Simulation summary

r2SCAN+U+rVV10 predicts that VTeF2 in P2/c has a largest spin moment within a sphere of 2.24 μB.
r2SCAN+U+rVV10 gives V(C4O4)F·2H2O in P2_1/c an energy above hull of 180 meV/atom and a density of 2.28 g/cm³.
r²SCAN gives TiRhIrZn in F-43m a wavelength (dip in reflectance) of 550 nm and a reflectance (dip in reflectance) of 44 %.
r2SCAN+U gives Zr11VO24 in Pmm2 a bulk over shear modulus of 3.40, a longitudinal sound speed of 6.72 km/s, a transverse sound speed of 3.09 km/s, a mean sound speed of 3.48 km/s, a Debye temperature of 463 K and a minimum lattice thermal conductivity of 1.4 W/(m K).
r²SCAN predicts that ScRuIr2B in P4/mmm has an interband ε2 (0.5 eV) of 16, an interband ε2 (0.75 eV) of 21, an interband ε2 (1 eV) of 20, an interband ε2 (1.25 eV) of 13, an interband ε2 (1.5 eV) of 12 and an interband ε2 (2 eV) of 14.
r²SCAN gives Rb2Mg5P4 in Cmcm an electrons per atom (filled shells, Rb 4p) of 6.0, a band centre from the valence band top (filled shells, Rb 4p) of -11.31 eV, an electrons per atom (filled shells, P 3p) of 5.0 and a band centre from the valence band top (filled shells, P 3p) of -1.49 eV.
HSE predicts that Ag2CuAuF6 in P-1 has a sizes of the largest moments within atomic spheres (Cu) of 0.80 μB and a sizes of the largest moments within atomic spheres (Au) of 0.58 μB.
r²SCAN predicts that CaPdAs in I4_1md has an interband ε2 (3 eV) of 8.5 and an interband ε2 (5 eV) of 6.3.